Ba2Se3 (P-1), (010) surface plane, film thickness 19.6 Å / r²SCAN+SOC / ionization potential 3.6 eV
MgRhNiIn (F-43m) / r²SCAN+rVV10 / density of electronic states g(E) within roughly 0.2 eV on either side of the Fermi level 0.533 states/eV per atom / avg. Fermi velocity vF 4.592 10⁵ m/s
ordered MgSc2Sn0.5Si1.5 (Amm2) / PBEsol / density of electronic states g(E) within roughly 0.4 eV on either side of the Fermi level 0.421 states/eV per atom / formation energy referenced to the P4/mbm phases of MgSc2Sn2 and MgSc2Si2 21.19 meV/atom
ordered Hg0.4Zn0.6Se0.4Te0.6 (R3m), (11-20) surface plane, film thickness 8.6 Å / BEEF-vdW / EA 4.5 eV
Na2Li2HfO4 (C2/m), (001) surface plane, film thickness 6.1 Å / PBEsol (remark: doubtful: two programs disagree under PBEsol) / computed lowest direct bandgap 3.209 eV
Rb2PdPtO4 (Amm2), (010) surface plane, film thickness 9.7 Å / PBEsol / computed energy gap 0.0 eV
Sr3Au4Al2 (C2/m) / PET-OMAD-S (machine-learned potential) / formation energy from the elements -0.7 eV per atom
Nb3Ag2 (I4/mmm), (110) surface, 7.1 Å film / r²SCAN+D3(BJ) / electron work function 4.5 eV